PBEsol run on SrLaGaO4 in I4mm, tetragonal, -0.75% biaxial strain in the (110) plane finished: me* = 0.63 m₀